rev-vdW-DF2 predicts that a bilayer of GaSe-type Ga2SSe (Se-Ga-Ga-S from the bottom) on PtSe2 in AbC BccB stacking (stacking sequence read from the bottom up, capital letters denote anions, lattice-matched by strain) (remark: not checked against measurements) has an electrostatic potential step (vacuum above minus below) of -129.3 mV, an interlayer shear mode of rigid layers of 13.3 cm-1 and an interlayer breathing mode of rigid layers of 26.8 cm-1.
r2SCAN+rVV10//rev-vdW-DF2 predicts that the reaction SiH4* + F* → SiH3* + HF* on Si-terminated MnP-type RhSi(011) (axes b < a < c) precovered with 10.1 F per nm² (surface cell area 1.58 nm²) (remark: the same calculation in rev-vdW-DF2 missed its lab check on clean surfaces' barriers; the layer has a lower arrangement that the search missed; the barrier may be too high, as the path starts above the reactants' lowest state; the surface itself rearranges; the layer rearranges into a lower form than its reference; may include a further rebuilding of the surface; it binds differently on the clean surface; the clean surface's value is doubtful) has an energy of the transition state less that on the clean surface, both relative to the gas of 1.96 eV.
HISS predicts that P_O in zinc monoxide (total magnetic moment 1 μB for q = +4 and 0 μB for q = +3) (remark: it has rearranged away from the named sites; one charge is never the lowest (negative U); the same atoms are lower as another defect; an unsure charge correction; one vibration describes it poorly; such values missed their lab check) has a Huang Rhys factor (charge +4, from the geometry of charge +3) of 100, an effective phonon energy (charge +4, along the +4/+3 configuration coordinate) of 10 meV, a Huang Rhys factor (charge +3, from the geometry of charge +4) of 61, an effective phonon energy (charge +3, along the +4/+3 configuration coordinate) of 18 meV and an emission width at 0 K (electron capture at charge +4) of 0.32 eV.
LAK with a full core hole on r2SCAN geometries predicts that an O atom (neighbours Zn at 1.90 Å (which has 4 O), Zn at 1.92 Å (4 O), Zn at 1.97 Å (4 O), Zn at 2.05 Å (4 O)) in amorphous In-Ga-Zn oxide (In:Ga:Zn = 1:1:2) (defect-free, quenched sample 5, 1 eV broadening, energy scale calibrated to ZnO's measured peak) (remark: such values missed their lab check; a learned potential made the glass) has an onset of the O K-edge absorption (where the cross-section reaches 0.25 Mb) of 532.19 eV, a centroid of the O K-edge absorption (over 528 to 548 eV) of 538.79 eV, a peak energy of the O K-edge absorption (1st of 3 peaks) of 534.4 eV, a peak energy of the O K-edge absorption (2nd of 3 peaks) of 536.3 eV and a peak energy of the O K-edge absorption (3rd of 3 peaks) of 545.4 eV.
rev-vdW-DF2 predicts that the reaction SiH3CH3* → CH3* + SiH3* on Ru/Si-terminated CsCl-type RuSi(110) precovered with 13.4 O per nm² (0.97 nm² cell) (remark: this method missed its lab check on clean surfaces' barriers; the layer has a lower arrangement that the search missed; the surface itself rearranges; counts from the reactant's rearranged layer; the top may be too high, as its layer is in a higher form than the reactant's; may include a further rebuilding of the surface; it binds differently on the clean surface) has an energy of the transition state less that on the clean surface, both relative to the gas of 3.82 eV.
PBEsol with a finer k-mesh on r2SCAN+rVV10 geometries predicts that a shorted capacitor of polar (Pca21) Hf0.5Zr0.5O2 (001) between Si-ended CoSi2(001) electrodes (8 cation planes thick, ordered alloy, fluorite-type CoSi2 strained to fit the film, abrupt single-domain model, polarization counted from cubic fluorite, with 1/2 O removed for each outermost cation at its top interface, at the top electrode) (remark: the same calculation in r2SCAN+rVV10 missed its lab check; the electrode is strained by up to 5.1%; includes any change in the interface's bonding) has a change in the electron barrier on polarization switching (pointing away from the electrode minus toward it) of 0.37 eV.
r²SCAN predicts that a Zn atom (bonded to 3 O; 3.60 Å from the defect) at interstitial H (charge -1; as a hydroxyl; nearest metals Zn at 2.5 Å, Zn at 2.5 Å, Ga at 2.6 Å, Ga at 2.6 Å and Ga at 2.9 Å) in amorphous 1:2:1 indium-gallium-zinc oxide (remark: not checked against measurements; a learned potential made the glass; metals trap two of the electrons, and in HSE06 such forms are almost never as stable as charge +1; includes a lasting rearrangement of the glass; without the cell's charged background, about 0.2 eV higher per unit of positive charge; with the core hole its sign may differ) has an initial-state Zn 1s binding-energy shift (relative to its element's mean in the defect-free film) of 0.35 eV and an initial-state Zn 1s binding-energy shift (relative to the same atom without the defect) of 0.16 eV.
harmonic transition-state theory on r2SCAN+rVV10//rev-vdW-DF2 gives the reaction Al(CH3)2Cl* → Al(CH3)Cl* + CH3* on Al/Ni-terminated NiAl(110) precovered with 2.4 dmap per nm² (1.64 nm² cell, dmap: 1-dimethylamino-2-propoxide) (remark: the same calculation in rev-vdW-DF2 missed its lab check on clean surfaces' barriers; the layer has a lower arrangement that the search missed; the barrier may be too high, as the path starts above the reactants' lowest state; the layer rearranges into a higher form than its reference, and a lower one may exist; may be too fast, as any rise to the separated fragments isn't counted) a log10 of the forward rate constant in s⁻¹ (200 °C) of 9.9, a log10 of the forward rate constant in s⁻¹ (300 °C) of 10.3 and a log10 of the forward rate constant in s⁻¹ (400 °C) of 10.6.